crystal & symmetry & case & method & remark & result & measured \\
\hline
Pt$_3$IrSi$_4$ & Cm & - & PET-OMat-S (machine-learned potential) & - & compression modulus 189 GPa & - \\
NiRu$_3$Si$_8$ & Pm$\bar{3}$m & - & PBEsol & - & DOS near E$_F$ (about ±0.4 eV) 0.474 states/eV per atom; excess enthalpy over a mechanical mixture of Fm$\bar{3}$m NiSi$_2$ and Fm$\bar{3}$m RuSi$_2$ -38.69 meV per atom; VRH shear modulus G 19.62 GPa; Young's modulus E in the Hill approximation 56.75 GPa & - \\
(001)-oriented BiS$_2$ surface & C2/m & thickness t = 13.2 Å & PW91 & - & calculated minimum direct band gap 1.356 eV & - \\
LaFeNi4 & P-6m2 & Co substituting for Ni (6-fold site), 12.5% Co & PBEsol & - & lattice parameter a 4.949 Å; lattice constant c 3.925 Å; mean distance between the dopant and its 6 nearest neighbours 2.424 Å; relative change in volume per atom -0.073 % & - \\
(0001)-oriented Re surface & P6$_3$/mmc & thickness t = 11.2 Å & r²SCAN & - & E$_{vac}$ − E$_F$ 5.15 eV & Re (hcp, P63/mmc): work function = 5.5 eV ((0001) face, highest reported value) \\
arsenopyrite (FeAsS) & - & (001) slab, thickness t = 7.8 Å & PW91 & doubtful & E$_{vac}$ − E$_F$ 4.62 eV & - \\
CuNi$_5$O$_8$ & F$\bar{4}$3m & - & PBEsol & - & formation energy from the elements -0.88 eV per atom & - \\
ordered Hf$_{0.25}$Zr$_{0.5}$Ti$_{0.25}$N & R3m & - & PBE & - & lattice parameter a 3.189 Å; lattice constant c 31.11 Å & - \\